HSE06 gives the (11-20) surface of SrRhO6I [P312] (5.2 Å film) a theoretical band gap Eg of 2.56 eV.

LDA predicts that W3Mo3Si2 [R32] has a theoretical band gap Eg of 0.00 eV.

HSE06 gives a (10-10) film of Mg3Y3Zn2Al (about 13 Å thick (on the ordered crystal's own axes), with Gd for the outermost Y) a theoretical band gap Eg of 0.00 eV.

HSE06 predicts that a film, in (100) orientation, of AlZnCa (about 9 Å thick (on the ordered crystal's own axes), with In for the outermost Al) has a theoretical band gap Eg of 0.00 eV.

PBEsol+DMFT predicts that Ni5Pd [P-6m2] has a theoretical band gap Eg of 0.00 eV.

HSE12s predicts that the (100) facet of ScY2Te2 [P4/mbm] (12.0 Å film) has a theoretical band gap Eg of 0.00 eV.

HSE06 gives ZnNiRhV [P4mm] a theoretical band gap Eg of 0.00 eV.

HISS gives CdK2GeSe4 [I-4] a theoretical band gap Eg of 2.91 eV.

HSE06 predicts that the (11-20) facet of NiPt3 [R-3m] (4.1 Å film) has a theoretical band gap Eg of 0.00 eV.

mBEEF predicts that the (11-20) facet of AlPdMgBa [R3m] (11.2 Å film) has a theoretical band gap Eg of 0.00 eV.

HSE06 predicts that Mo4ZnMg3O16 [C2] has a theoretical band gap Eg of 3.97 eV.

HSE12s gives the (100) surface of LaRhGa [P4/nmm] (4.3 Å film) a theoretical band gap Eg of 0.00 eV.